Computed values

| compound | system | method | remark | shortest interfacial Br-In bond, adsorbate Br to substrate In [angstrom] | largest change in Br-H bond length on adsorption [angstrom] |
|---|---|---|---|---|---|
| HBr/InP(110) adsorption system with a bare substrate | undissociated, 0.68 molecules/nm² | r2SCAN+rVV10 | at best metastable, as a reacted form is lower in r2SCAN+rVV10 | 3.05 | 0.011 |